First-principles data

Crystal; System; Theory; Remark; Result
a-Al2O3 slab with 7.2 surface OH per nm²; "reaction O-H* + WF6 → O-WF5* + HF at a full inhibitor layer of acetic acid (bound by AcOH + OH* → C2H3O2* + H2O; 5.4 per nm²), less one molecule per cell,, 1.11 nm² supercell, gas pressure 10 Pa"; transition-state theory on HSE06-D3(BJ)//r2SCAN+rVV10; "not checked against measurements; one patch of a glass that a learned potential made; the reference layer relaxed to a lower form; the slab has a lower form; with estimated vibrations"; "log₁₀ of the net reaction rate per surface site (s⁻¹) at 250 °C, side reactions ignored -13.8; log₁₀ of the net reaction rate per surface site (s⁻¹) at 400 °C, side reactions ignored -10.8; log₁₀ of the net reaction rate per surface site (s⁻¹) at 550 °C, side reactions ignored -9.0"
amorphous Si3N4 with 4.3 NH2 and 4.3 NH per nm²; "reaction [C5HF6O2]* + Hf(NMe2)4 → NMe2* + [C5HF6O2]Hf(NMe2)3 (Hf(NMe2)4 = tetrakis(dimethylamido)hafnium) at a full inhibitor layer of hexafluoroacetylacetone (enol) (bound by Hhfac + NH2* → C5HO2F6* + NH3; 1.7 per nm²), 1.16 nm² cell, gas at 10 Pa"; transition-state theory on HSE06-D3(BJ)//r2SCAN+rVV10; "not checked against measurements; its edge-sharing tetrahedra may be unusually reactive; one patch of a glass that a learned potential made; the slab has a lower form; with estimated vibrations"; "log₁₀ of the net reaction rate per surface site (s⁻¹) at 150 °C, side reactions ignored -28.9; log₁₀ of the net reaction rate per surface site (s⁻¹) at 250 °C, side reactions ignored -24.6; log₁₀ of the net reaction rate per surface site (s⁻¹) at 350 °C, side reactions ignored -21.7"